At the ωB97M-V//r²SCAN+rVV10 level, the reaction WCl4* + H2 → WHCl3* + HCl on a-HfO2 (6.7 OH/nm²) after dissociative adsorption of WCl5 into WCl4* and Cl* (1.19 nm² periodic slab model) (remark: not checked against measurements; one patch of a glass that a learned potential made) shows a surface reaction barrier starting from the adsorbed state of 1.43 eV, a ΔE_TS (vs. separated reactants) of 1.36 eV, an energy change of reaction from isolated reactants to adsorbed products of 0.91 eV, a reaction energy from the separated reactants to the separated products of 1.31 eV and a desorption energy E_des of the gas-phase product of 0.39 eV.

According to rev-vdW-DF2//r²SCAN+rVV10, the reaction [CHO2]* + Mo(CO)6 → [CHO2]Mo(CO)5* + CO at a full inhibitor layer of HCOOH (bound by HCOOH → CHO2* + ½ H2; 5.6 per nm²) on bare (100) face of TiN (1.78 nm² periodic slab model) (remark: not checked against measurements) has an energy change of reaction from isolated reactants to adsorbed products of 1.00 eV and a reaction energy from the separated reactants to the separated products of 1.19 eV.

At the transition-state theory on optB88-vdW//r²SCAN+rVV10 level, the reaction Ru(EtCp)2 → C14H17Ru* + H* (by C-H scission; Ru(EtCp)2 = bis(ethylcyclopentadienyl)ruthenium) at a full inhibitor layer of (dimethylamino)trimethylsilane (bound by SiMe3(NMe2) → SiC5H14N* + ½ H2; 2.2 per nm²), less one molecule per cell, on bare ruthenium(10-10) (0.92 nm² surface unit cell, gas-phase pressure of 10 Pa) (remark: not checked against measurements; its electronic state is in doubt; r2SCAN+rVV10's magnetism here may be an artefact; with estimated vibrations) shows a log10 of the reverse rate constant in s⁻¹ at 250 °C of 4.1 and a log10 of the reactive sticking coefficient at 250 °C of 0.0.

According to r²SCAN+rVV10, the reaction O-H* + GaCl3 → O-GaCl2* + HCl at a full inhibitor layer of (dimethylamino)trimethylsilane (bound by SiMe3(NMe2) + H* → SiC3H9* + C2H7N; 2.8 per nm²) on a-SiO2 with an OH site density of 4.1 sites/nm² (1.45 nm² periodic slab model) (remark: includes a rearrangement of the surface; one patch of a glass that a learned potential made; the slab has a lower form) has an atoms-in-molecules (AIM) charge of the reacting O atom at the transition state of -1.46 e, an atoms-in-molecules (AIM) charge of the reacting H atom at the transition state of 0.53 e, an atoms-in-molecules (AIM) charge of the reacting Ga atom at the transition state of 1.79 e and an atoms-in-molecules (AIM) charge of the reacting Cl atom at the transition state of -0.61 e.

At the optB88-vdW//r²SCAN+rVV10 level, the reaction WF6 → WF5* + F* on bare W(110) (1.13 nm² cell) (remark: not checked against measurements) shows an energy change of reaction from isolated reactants to adsorbed products of -3.06 eV.